According to r2SCAN+rVV10, tetragonal (P42/nmc) Hf0.5Zr0.5O2 with In on 12.5% of the cation sites and Nb on 12.5% of the cation sites (stress-free, one quasi-random Hf12Zr12In4Nb4O64 cell) has a volume per cation site of 33.61 Å3.
At the optB88-vdW//rev-vdW-DF2 level, the reaction Mo(N(CH3)2)* → Mo* + N(CH3)2* on Mo(110) precovered with 10.7 O per nm² (A = 1.12 nm²) (remark: the same calculation in rev-vdW-DF2 missed its lab check on clean surfaces' barriers; the layer rearranges into a higher form than its reference, and a lower one may exist; the layer has a lower arrangement that the search missed; the barrier may be too high, as the path starts above the reactants' lowest state) shows an Ea from the adsorbed reactant of 1.46 eV.
At the LC-ωPBE level, a dangling orbital on arsenic back-bonded to two Ga atoms close to where Al₂O₃ meets the As-terminated (001) face of GaAs (0.7 Å into the GaAs from interface 1, the upper As-terminated (001) face of GaAs against Al2O3, total charge 0, reaction: among the atoms of As• + H2O, a step that breaks O-H and forms As-H and Al-O) (remark: one path at one site in one model; a more direct path may be much lower; not checked against measurements) shows a transition-state energy, ETS, with the bare neutral dangling bond and H₂O in the gas phase as the energy zero of -0.44 eV.
According to transition-state theory on rev-vdW-DF2//r2SCAN+rVV10 (no better than guessing on published processes), the initial uptake of methoxo(methyl)bis(methylcyclopentadienyl)hafnium with no inhibitor on bare Cu(111) as against amorphous HfO₂ with 6.7 × 10¹⁴ OH/cm² (P_prec = 10 Pa) (remark: this method missed its lab check on sticking probabilities; first steps on ideal surfaces, not a film's selectivity; one patch of a glass that a learned potential made; the limits are for a further step that takes 1 s or no time; this approach missed its lab check on selectivity; uptake on Cu(111) may be too high; uptake on HfO2 may be too low) has a log10 uptake-rate ratio, Cu(111) over HfO₂, at 150 °C (lower bound) of -7.8, a log10 uptake-rate ratio, Cu(111) over HfO₂, at 250 °C (lower bound) of -6.5, a log10 uptake-rate ratio, Cu(111) over HfO₂, at 350 °C (lower bound) of -5.3, a log10(uptake rate on Cu(111) / uptake rate on HfO₂) at 150 °C, upper limit of 0.4, a log10(uptake rate on Cu(111) / uptake rate on HfO₂) at 250 °C, upper limit of 0.2 and a log10(uptake rate on Cu(111) / uptake rate on HfO₂) at 350 °C, upper limit of 0.3.
According to optB88-vdW//rev-vdW-DF2, the surface reaction cyclo[C(CH₂CH₃)CH₂CH₂CHCHCH](ads) → cyclo[C(CH₂CH₃)CH₂CHCHCHCH](ads) + H(ads) on Ru(0001) (remark: not checked against measurements) has a reaction energy for separately adsorbed reactants and products of -0.73 eV.
According to r2SCAN+rVV10, one CH4 molecule in a-Si:H with 10 at.% H (H₁₂Si₁₀₈ model) (at one cell's bottleneck, in a ring of 9 Si atoms, centred 1.64 Å from the nearest atom of the undisturbed glass, closest contact H to H 1.96 Å, at the transition state) (remark: a learned potential made the glass; bonds of the glass change; a lower path may be missing) has a 7th highest guest harmonic frequency in the frozen-host approximation of 1310 cm^-1, a 8th highest guest harmonic frequency in the frozen-host approximation of 1280 cm^-1, a 9th highest guest harmonic frequency in the frozen-host approximation of 1250 cm^-1, a 10th highest guest harmonic frequency in the frozen-host approximation of 550 cm^-1, a 11th highest guest harmonic frequency in the frozen-host approximation of 400 cm^-1 and a 12th highest guest harmonic frequency in the frozen-host approximation of 370 cm^-1.
At the r2SCAN-D4//ωB97X-D3(BJ) level, the reaction Zr(SiH₃)₄(g) → Zr(SiH₃)₃(g) + SiH₃(g) (remark: not checked against measurements) shows a BDE at 0 K of 2.20 eV.
At the LAK on r2SCAN geometries level, a Zn atom (bonded to 4 O; 2.60 Å from the defect) at an O vacancy holding one H (charge +1; as H on metal; the missing O was bonded to 2 Ga and 2 Zn; nearest metals Zn at 1.7 Å, Ga at 1.7 Å, Ga at 2.3 Å, Zn at 2.6 Å and Zn at 3.6 Å) in amorphous form of InGaZnO₄ (remark: such values missed their lab check; a learned potential made the glass) shows a zinc-67 quadrupolar coupling C_Q of 41.9 MHz.
According to DFT (PBEsol), pseudomorphic Re on Ti(0001) (remark: the same calculation in r2SCAN+rVV10 missed its lab check on wetting; the slab's magnetism may be an artefact; includes a change of the substrate itself) has a layer 1 addition energy per atom, relative to the equilibrium bulk metal (negative: wets) of 0.30 eV, a film growth energy per atom for monolayer 2, referenced to the relaxed bulk metal of 0.26 eV, a surface energy change Δγ at 1 ML, with the film metal referenced to its bulk of 0.66 J/m2, a −E_ads per atom for the first monolayer, relative to free atoms (positive = bound) of 8.49 eV and an overlayer-to-subsurface energy difference per atom, E_sub − E_surf, for the first ML capped by one substrate layer of -0.63 eV.
According to r2SCAN meta-GGA, an extra Au atom in hydrogenated amorphous silicon, with 10% H (charge 0, mean over cells' lowest sites) (remark: this method missed its lab check; a learned potential made the glass; charge or spin leaves the guest in some cells) has a shortest interatomic distance from Au of 2.28 Å.
According to B3LYP-D4/C-PCM, the first intermediate in the aqueous cleavage of the Si-N bond of SiF3-NHSiH3 (a cluster model of silicon nitride) by water (helped by H2PO4⁻) (3 further explicit waters, etchant at 1 mol/L, associative path; at this point: adduct) has a length of the Si–N bond to the leaving group of 1.731 Å, a new-bond length d(Si–O) of 1.688 Å and a ∠(new ligand–central atom–leaving group) of 121 °.
At the transition-state theory with Eckart tunneling on ωB97M-V//ωB97X-D3(BJ) level, the gas-phase reaction Al(CH3CH(CH3)O)(CH3)2 + cyclo[CH2SiH2CH2SiH2] → Al(CH2SiH2CH2SiH2CH3)(CH3CH(CH3)O)(CH3) (second reactant: a molecular model of a carbosilane ring of two Si; surface modeled: a low-k organosilicate) (remark: not checked against measurements; another of the model's groups binds in the highest saddle, which may lie too low) shows a log10 P_rxn (per collision, T = 100 °C, high-pressure limit) of -20.7, a log10 P_rxn (per collision, T = 200 °C, high-pressure limit) of -17.8, a log10 P_rxn (per collision, T = 300 °C, high-pressure limit) of -16.0 and a log10 P_rxn (per collision, T = 400 °C, high-pressure limit) of -14.6.